Calculated properties

AuInSe2, ultrathin sheet by PBE+D3(BJ) (remark: doubtful: the k-mesh, or the interpolation on it, may be too coarse) => ionization potential 4.54 eV
gallium(II) sulfide, ultrathin sheet, double layer, interlayer rotation 180°, S at the Ga top site by PBE+D3(BJ) => interlayer binding energy E_b of the two sheets 0.286 J/m2
PtCoSi2 (space group Pmc21, #26) by MACE-MPA-0 (machine-learned potential) => ΔE_f -0.63 eV per atom
SrPbPI, sheet, two layers, parallel, Pb over Sr by PBE => calculated band-gap energy 0.00 eV
carbon, ultrathin sheet, two monolayers in the same orientation, carbon above carbon by PBE (remark: doubtful) => WF 4.27 eV
Co2PtCu (space group P2/m) by PBEsol => ρ 12.98 g/cm^3, average nearest-neighbor distance ⟨d_NN⟩ 2.545 angstrom, cell parameter a 4.362 angstrom, b-axis length 2.624 angstrom, lattice constant c 4.425 angstrom, β (conventional cell) 107.9 deg
TaSiC2 (space group I-42d, #122) by PET-OMAD-S (machine-learned potential) => ΔE_f 0.12 eV per atom
ordered Ba0.5Sr0.5PtAs (space group P-6m2, #187), 2/2 SL by LDA => ρ 8.914 g/cm^3, average nearest-neighbor distance ⟨d_NN⟩ 2.743 angstrom, cell parameter a 4.241 angstrom, lattice constant c 18.29 angstrom, average distance d_avg from Sr to the 12 nearest atoms 3.283 angstrom, average distance d_avg from Ba to the 12 nearest atoms 3.419 angstrom
BiSbSe2Te, ultrathin sheet by r2SCAN+D3(BJ) => electron affinity χ 4.56 eV
K2SeBr3Cl3 (space group R-3m, #166), 2/2 SL by r2SCAN => ρ 3.119 g/cm^3, average nearest-neighbor distance ⟨d_NN⟩ 2.689 angstrom, cell parameter a 7.245 angstrom, lattice constant c 35.37 angstrom, mean nearest-neighbour (NN) separation for bromine 2.540 angstrom, mean nearest-neighbour (NN) separation for chlorine 2.448 angstrom
H2Cd2O2BrCl (space group P3m1, #156), 2/2 SL by LDA => harmonic mean of the directional hole effective masses 0.849 m0
LiTi2O3 (space group P-3m1, #164) by revPBE (remark: doubtful: the average over energy may be far from the value at the Fermi level itself, and can even change the other way) => near-Fermi-level density of states (DOS, window half-width ≈ 0.4 eV) 0.346 states/eV per atom
niobium disulphide, ultrathin sheet, double layer, 180° relative rotation, S facing a hollow of the other layer by LDA => WF 6.40 eV
ordered Ba0.5Sr0.5PtAs0.5P0.5 (space group P3m1, #156), 1/1 SL by PBEsol => calculated band-gap energy 0.00 eV
wurtzite gallium(III) nitride by PBEsol => harmonic mean of the directional hole effective masses 0.422 m0; vs lab value: hole mass = 0.8 m_e (hexagonal, 300 K)
ordered In0.5Ga0.5P0.5Sb0.25As0.25 (space group Pmm2, #25), 3/3 SL by PBE => ρ 4.905 g/cm^3, average nearest-neighbor distance ⟨d_NN⟩ 2.523 angstrom, cell parameter a 4.189 angstrom, b-axis length 4.241 angstrom, lattice constant c 35.88 angstrom, average distance d_avg from As to the 4 nearest atoms 2.583 angstrom